{"compound": "CdSbSe2Cl", "space_group": "#62", "method": "r²SCAN+rVV10", "atomic volume [Å³ per atom]": 26}